DFT results

formula & symmetry & system & method & remark & result \\
\hline
Sn5(PO4)6 & R-3 & - & r²SCAN & - & percent a-axis strain at 1% volumetric strain 0.47; Δc/c (%) per 1% ΔV/V 0.06 \\
SrSnN2 & I-42d, tetragonal & - & r²SCAN & signs depend on the cell's orientation & electronic part of the linear electro-optic coefficient r63 -1.10 pm/V; electronic part of the linear electro-optic coefficient r41 -1.16 pm/V \\
SrNiGe & Pnma, orthorhombic & - & r²SCAN & - & λe-ph 0.33; relative contribution of the three lowest phonon branches to λ 14 %; Tc 0.00 K; Tc (anisotropic) 0.00 K; renormalized Sommerfeld coefficient γ0(1 + λep) 5.0 mJ/(K² mol of formula units); total DOS at the Fermi level (both spins) 0.54 per eV per atom \\
SrAu5 & P6/mmm, hexagonal & - & r²SCAN & - & λe-ph 0.50; relative contribution of the three lowest phonon branches to λ 45 %; Tc 0.44 K; Tc (anisotropic) 0.48 K; McMillan Tc 0.50 K; Allen–Dynes Tc 0.51 K \\
NaNiIO6 & P312, trigonal & electrons as charge carriers & r²SCAN with spin–orbit coupling & - & thermopower S with 1e+18 carriers/cm³ at 600 K -802 uV/K; thermopower S with 1e+19 carriers/cm³ at 600 K -603 uV/K; thermopower S with 1e+20 carriers/cm³ at 600 K -405 uV/K; thermopower S with 1e+21 carriers/cm³ at 600 K -210 uV/K \\
K3InP2 & Ibam & at 300 K & r²SCAN+rVV10 & - & phonon thermal conductivity (κph) 1.2 W/m-K; isotopically pure lattice thermal conductivity 1.2 W/m-K; lattice thermal conductivity κL for 100 nm grains 0.91 W/m-K; lattice thermal diffusivity 0.90 mm²/s; constant-volume volumetric heat capacity ρc_v 1.28 MJ/(m³ K); heat-capacity-weighted mean anharmonic linewidth relative to frequency (%) 3.8 \\
BaMg3GeN4 & Cm, monoclinic & - & r²SCAN & - & main Raman peak position 739 cm-1; percent area of the most intense Raman band 18; Raman scattering efficiency of the most intense mode 210 ×10⁻⁹ per cm per sr; Raman efficiency summed over all modes 1200 ×10⁻⁹ per cm per sr; Tr(ε∞)/3 5.58 \\
Bi4Ru2O11 & P-1, triclinic & evaluated at temperature T = 300 K & r²SCAN & - & third-order force as a percentage of the second-order force for classical thermal displacements 15; percentage of the inverse lifetime of heat-carrying phonons due to four-phonon collisions 10; coherence contribution to lattice thermal conductivity in percent 35 \\
ZnAlPS & R3m, rhombohedral & - & r²SCAN & - & percent a-axis strain at 1% volumetric strain 0.34; Δc/c (%) per 1% ΔV/V 0.32 \\
zircon TbVO4 & - & - & r²SCAN & - & F_vib(50 K) 71 meV per atom; F_vib(100 K) 70 meV per atom; F_vib(200 K) 60 meV per atom; F_vib(298 K) 43 meV per atom; F_vib(600 K) -45 meV per atom; F_vib(1000 K) -215 meV per atom \\
Sr3PtGa10O20 & C2/m, monoclinic & - & r²SCAN & - & position of the strongest infrared absorption band 539 cm-1; integrated molar absorption coefficient of the strongest IR band 2494 km/mol; sum of infrared (IR) band intensities 19284 km/mol; wavenumber of the highest-lying longitudinal polar phonon 848 cm-1 \\
TiTa(PO4)3 & R3c & - & r²SCAN & - & rms thermal displacement of Ti atoms parallel to c at 298 K 0.071 Å; Ti RMS displacement ⊥ c at 298 K 0.068 Å; rms thermal displacement of Ta atoms parallel to c at 298 K 0.066 Å; Ta RMS displacement ⊥ c at 298 K 0.062 Å; rms thermal displacement of P atoms parallel to c at 298 K 0.078 Å; P RMS displacement ⊥ c at 298 K 0.071 Å \\